Calculated properties

Within DFT (r2SCAN), Ca on La's site next to N on O's site in rhombohedral LaAlO3 (space group R-3c) (remark: the host may rearrange around Ca_La–N_O(+1); the host may rearrange around Ca_La–N_O(0)) is found to have a metastable charge-state transition level (1+/0) referenced to the VBM of 0.83 eV. A fluorine–nitrogen defect pair (F_O–N_O) in α-quartz silicon(IV) oxide (space group P3_221, no. 154) was studied in DFT (r2SCAN) (remark: F_O–N_O(-1) is lower with its parts further apart), where its metastable charge-state transition level (1-/2-) referenced to the VBM equals 4.59 eV.